Calculated properties

Crystal; System; Theory; Remark; Result
Zn(C₂H₅)₂Cl(ads) → Zn(C₂H₅)₂(ads) + Cl(ads) on the Ru(0001) surface; -; harmonic transition-state theory on optB88-vdW//rev-vdW-DF2; "the same calculation in rev-vdW-DF2 missed its lab check on barriers; a reactant or product has no intact minimum; further bonds break past the saddle"; "log10 of the forward rate constant in s⁻¹ (200 °C) 11.4; log10 of the forward rate constant in s⁻¹ (300 °C) 11.7; log10 of the forward rate constant in s⁻¹ (400 °C) 11.8"
elementary step *MoOCl₃ + *BH₂ → *MoOCl₂ + *BH₂Cl on the Mo(110) surface; -; optB88-vdW//rev-vdW-DF2; this method puts whole depositions too far uphill; reaction energy (each species adsorbed separately) 0.52 eV
Ge–F bond-breaking reaction of Ge(OH)₃-F with water in the aqueous phase; associative reaction in pure water with 3 more waters included explicitly; PBE0-D3(BJ)/SMD//B3LYP-D4; "this method missed its lab check; in ωB97M-V/SMD it lies below a neighboring minimum, so is no barrier from that side"; Gibbs energy of the second transition state relative to the separated reactants (H transfer, 25 °C) 6.8 kJ/mol
melt-quenched amorphous InGaZnO₄ (quench rate 270 K/ps); "In atom (bonded to 6 O; to 5 O without the defect; 3.25 Å from the defect) at interstitial H (charge +1; as a hydroxyl; nearest metals Ga at 2.4 Å, Zn at 2.4 Å, Zn at 2.6 Å, Zn at 2.9 Å and Zn at 3.2 Å)"; r²SCAN; "such values missed their lab check, which had only other elements; a learned potential made the glass"; "quadrupole coupling C_Q of ¹¹⁵In 157 MHz; field-gradient asymmetry η 0.86"
dissociative electron attachment to gas-phase Ru(CO)(NH₃) producing Ru(CO)⁻ and NH₃; -; ωB97M-V//ωB97X-D3(BJ); not checked against measurements; thermochemical threshold energy at 0 K 0.25 eV
one Al atom on free-standing monolayer 1H-WSe2 with O in place of one Se of the upper face; where it lands from above; r2SCAN+rVV10; -; "Bader charge of Al 0.99 e; shortest Al-O distance 1.85 Å"
gas-phase reaction ZrF → Zr + F; -; a collision-limit estimate on r2SCAN-D4//PBE0-D3(BJ); "not checked against measurements; a ground state's spin is unsure; spin-orbit coupling is treated only roughly"; "log10 of an upper bound on the high-pressure rate constant in s⁻¹ (200 °C) -53.9; log10 of an upper bound on the high-pressure rate constant in s⁻¹ (300 °C) -41.8; log10 of an upper bound on the high-pressure rate constant in s⁻¹ (400 °C) -33.3"
Zr(cyclo[C(CH2)CHCHCHCH]) adsorbed on Si-terminated ZrSi2(021) (axes c < a < b); -; rev-vdW-DF2; this method missed its lab check; formation energy (against Zr(s), CH4(g) and H2(g)) 3.59 eV